Calculated properties

r2SCAN gives vanadium boride (V3B4) [Immm] a ratio of absorption cross-section to particle volume for a small sphere suspended in water at wavelengths of 400 to 700 nm of 13 μm²/μm³ and a ratio of absorption cross-section to particle volume for a small sphere suspended in water at wavelengths of 700 to 1350 nm of 5.3 μm²/μm³.
r2SCAN gives MgPdAgAu intermetallic [F-43m] a ratio of absorption cross-section to particle volume for a small sphere suspended in water at wavelengths of 400 to 700 nm of 32 μm²/μm³ and a ratio of absorption cross-section to particle volume for a small sphere suspended in water at wavelengths of 700 to 1350 nm of 1.5 μm²/μm³.
r2SCAN gives lanthanum nitride (LaN2) [C2/c] a ratio of absorption cross-section to particle volume for a small sphere suspended in water at wavelengths of 400 to 700 nm of 26 μm²/μm³ and a ratio of absorption cross-section to particle volume for a small sphere suspended in water at wavelengths of 700 to 1350 nm of 11 μm²/μm³.
r2SCAN gives Ca5MgZn4 [P4/mmm] a ratio of absorption cross-section to particle volume for a small sphere suspended in water at wavelengths of 400 to 700 nm of 33 μm²/μm³ and a ratio of absorption cross-section to particle volume for a small sphere suspended in water at wavelengths of 700 to 1350 nm of 7.7 μm²/μm³.
r2SCAN predicts that PtCuAg2 [P4mm] has a ratio of absorption cross-section to particle volume for a small sphere suspended in water at wavelengths of 400 to 700 nm of 22 μm²/μm³ and a ratio of absorption cross-section to particle volume for a small sphere suspended in water at wavelengths of 700 to 1350 nm of 4.8 μm²/μm³.
r2SCAN predicts that SrPb3 [Pm-3m] has a ratio of absorption cross-section to particle volume for a small sphere suspended in water at wavelengths of 400 to 700 nm of 10 μm²/μm³ and a ratio of absorption cross-section to particle volume for a small sphere suspended in water at wavelengths of 700 to 1350 nm of 1.7 μm²/μm³.
r2SCAN gives TiIrZn3 [P21/m] a ratio of absorption cross-section to particle volume for a small sphere suspended in water at wavelengths of 400 to 700 nm of 12 μm²/μm³ and a ratio of absorption cross-section to particle volume for a small sphere suspended in water at wavelengths of 700 to 1350 nm of 4.0 μm²/μm³.
r2SCAN predicts that La2Ni2Ga intermetallic [Immm] has a ratio of absorption cross-section to particle volume for a small sphere suspended in water at wavelengths of 400 to 700 nm of 14 μm²/μm³ and a ratio of absorption cross-section to particle volume for a small sphere suspended in water at wavelengths of 700 to 1350 nm of 4.6 μm²/μm³.
r2SCAN+rVV10 predicts that cobalt indium tin telluride (CoInSn2Te) [P4/mmm] has a ratio of absorption cross-section to particle volume for a small sphere suspended in water at wavelengths of 400 to 700 nm of 7.0 μm²/μm³ and a ratio of absorption cross-section to particle volume for a small sphere suspended in water at wavelengths of 700 to 1350 nm of 1.8 μm²/μm³.
r2SCAN predicts that mercury cadmium fluoride (Hg4CdF12) [I4/mmm] has a ratio of absorption cross-section to particle volume for a small sphere suspended in water at wavelengths of 400 to 700 nm of 9.7 μm²/μm³ and a ratio of absorption cross-section to particle volume for a small sphere suspended in water at wavelengths of 700 to 1350 nm of 26 μm²/μm³.
r2SCAN predicts that barium lutetium iridium oxide (Ba2LuIrO6) [Fm-3m] has a ratio of absorption cross-section to particle volume for a small sphere suspended in water at wavelengths of 400 to 700 nm of 11 μm²/μm³ and a ratio of absorption cross-section to particle volume for a small sphere suspended in water at wavelengths of 700 to 1350 nm of 0.98 μm²/μm³.
r2SCAN gives Y6Mg23Ga [Fm-3m] a ratio of absorption cross-section to particle volume for a small sphere suspended in water at wavelengths of 400 to 700 nm of 15 μm²/μm³ and a ratio of absorption cross-section to particle volume for a small sphere suspended in water at wavelengths of 700 to 1350 nm of 4.3 μm²/μm³.
r2SCAN+rVV10 gives Hf4 Si1 Te5 [C2/m] a ratio of absorption cross-section to particle volume for a small sphere suspended in water at wavelengths of 400 to 700 nm of 16 μm²/μm³ and a ratio of absorption cross-section to particle volume for a small sphere suspended in water at wavelengths of 700 to 1350 nm of 5.1 μm²/μm³.
r2SCAN predicts that C14 Laves phase DyOs2 has a ratio of absorption cross-section to particle volume for a small sphere suspended in water at wavelengths of 400 to 700 nm of 11 μm²/μm³ and a ratio of absorption cross-section to particle volume for a small sphere suspended in water at wavelengths of 700 to 1350 nm of 3.6 μm²/μm³.
r2SCAN gives strontium gallium silicide (Sr2GaSi) [P21/m] a ratio of absorption cross-section to particle volume for a small sphere suspended in water at wavelengths of 400 to 700 nm of 14 μm²/μm³ and a ratio of absorption cross-section to particle volume for a small sphere suspended in water at wavelengths of 700 to 1350 nm of 5.0 μm²/μm³.
r2SCAN gives ruthenium aluminum silicide (Ru4AlSi3) [I4/mmm] a ratio of absorption cross-section to particle volume for a small sphere suspended in water at wavelengths of 400 to 700 nm of 9.4 μm²/μm³ and a ratio of absorption cross-section to particle volume for a small sphere suspended in water at wavelengths of 700 to 1350 nm of 14 μm²/μm³.
r2SCAN predicts that LaPtCuSn2 [I-4m2] has a ratio of absorption cross-section to particle volume for a small sphere suspended in water at wavelengths of 400 to 700 nm of 18 μm²/μm³ and a ratio of absorption cross-section to particle volume for a small sphere suspended in water at wavelengths of 700 to 1350 nm of 8.3 μm²/μm³.
r2SCAN+rVV10 gives Sr2CuAu3Sb4 [P-4m2] a ratio of absorption cross-section to particle volume for a small sphere suspended in water at wavelengths of 400 to 700 nm of 14 μm²/μm³ and a ratio of absorption cross-section to particle volume for a small sphere suspended in water at wavelengths of 700 to 1350 nm of 8.1 μm²/μm³.
r2SCAN+rVV10 gives As1 Se1 Sn2 [I41/amd] a ratio of absorption cross-section to particle volume for a small sphere suspended in water at wavelengths of 400 to 700 nm of 8.8 μm²/μm³ and a ratio of absorption cross-section to particle volume for a small sphere suspended in water at wavelengths of 700 to 1350 nm of 4.7 μm²/μm³.
r2SCAN gives Pd2PtAg5 intermetallic [Pbam] a ratio of absorption cross-section to particle volume for a small sphere suspended in water at wavelengths of 400 to 700 nm of 22 μm²/μm³ and a ratio of absorption cross-section to particle volume for a small sphere suspended in water at wavelengths of 700 to 1350 nm of 5.5 μm²/μm³.
r2SCAN predicts that TiNbCo [Cmcm] has a ratio of absorption cross-section to particle volume for a small sphere suspended in water at wavelengths of 400 to 700 nm of 11 μm²/μm³ and a ratio of absorption cross-section to particle volume for a small sphere suspended in water at wavelengths of 700 to 1350 nm of 3.5 μm²/μm³.
r2SCAN gives niobium phosphide (Nb3P2) [Pnma] a ratio of absorption cross-section to particle volume for a small sphere suspended in water at wavelengths of 400 to 700 nm of 13 μm²/μm³ and a ratio of absorption cross-section to particle volume for a small sphere suspended in water at wavelengths of 700 to 1350 nm of 4.7 μm²/μm³.
r2SCAN predicts that Y5ScIn6 [Immm] has a ratio of absorption cross-section to particle volume for a small sphere suspended in water at wavelengths of 400 to 700 nm of 14 μm²/μm³ and a ratio of absorption cross-section to particle volume for a small sphere suspended in water at wavelengths of 700 to 1350 nm of 3.8 μm²/μm³.
r2SCAN gives Ba2AgSn intermetallic [P21/m] a ratio of absorption cross-section to particle volume for a small sphere suspended in water at wavelengths of 400 to 700 nm of 24 μm²/μm³ and a ratio of absorption cross-section to particle volume for a small sphere suspended in water at wavelengths of 700 to 1350 nm of 7.2 μm²/μm³.